Calculated properties

With HSE06, we obtain for Zn on the Ga site adjacent to an As monovacancy (Zn<sub>Ga</sub>–V<sub>As</sub>) in zincblende gallium arsenide (#216) (charge -1, spin 1/2, about Cs symmetry, nucleus: As with 4 Ga at 2.44 to 2.52 Å, 5.96 Å from the atom with the most spin, mean of 2 alike) (remark: this charge is never the stable one; the isotropic part lacks core polarization; in a test radical the isotropic part was over 25% off the all-electron value) a ⁷⁵As isotropic hyperfine coupling constant a<sub>iso</sub> of 117 MHz and a ⁷⁵As dipolar hyperfine coupling A<sub>dip</sub> (A∥ = A<sub>iso</sub> + 2A_dip) of 7.55 MHz. Calculations on As on the N site adjacent to Mn on the Ga site (As<sub>N</sub>–Mn<sub>Ga</sub>) in α-gallium nitride (charge 0, spin 2, about C3v symmetry, nucleus: As with 3 Ga at 2.30 Å and 1 Mn at 2.31 Å, part of the defect, 2.31 Å from the atom with the most spin) with DD-PBE0 on HSE06 geometries (remark: the isotropic part lacks core polarization) yield a ⁷⁵As isotropic hyperfine coupling constant a<sub>iso</sub> of -49.7 MHz and a ⁷⁵As dipolar hyperfine coupling A<sub>dip</sub> (A∥ = A<sub>iso</sub> + 2A_dip) of -18.4 MHz. Calculations on As on the Si site adjacent to Mg on the Si site (As<sub>Si</sub>–Mg<sub>Si</sub>) in 4H-silicon carbide (4H polytype, charge +1, spin 1, on the hexagonal site of Si and the quasi-cubic site of Si, about Cs symmetry, nucleus: As with 4 C at 1.87 to 1.94 Å, part of the defect, 5.0 Å from the atom with the most spin) with HSE06 (remark: the isotropic part lacks core polarization; in a test radical the isotropic part was over 25% off the all-electron value) yield a ⁷⁵As isotropic hyperfine coupling constant a<sub>iso</sub> of 0.49 MHz and a ⁷⁵As dipolar hyperfine coupling A<sub>dip</sub> (A∥ = A<sub>iso</sub> + 2A_dip) of 0.61 MHz.